{"formula": "stannic oxide (SnO2)", "sg": "P3221, trigonal", "case": "(0001) face, 8.4 Å film", "expt.": "SnO2 (P42/mnm): electron affinity 4.9 eV", "xc": "r²SCAN", "electron affinity [eV]": 5.34}
{"formula": "NiP2O6", "sg": "P-31m", "case": "neutral H interstitial, 27-atom cell", "xc": "PBEsol", "remark": "not the ground state", "largest shift of a host atom [Å]": 0.126}
{"formula": "O8ScTaZr2", "sg": "I-4, tetragonal", "xc": "SevenNet-l3i5+D3(BJ) (machine-learned potential)", "volume [Å³/atom]": 11.2}
{"formula": "Co", "sg": "Fd-3m", "case": "(001) surface, 6.0 Å film", "xc": "PBE", "remark": "doubtful", "density of states within about 0.2 eV of the Fermi level [states/eV per atom]": 1.332}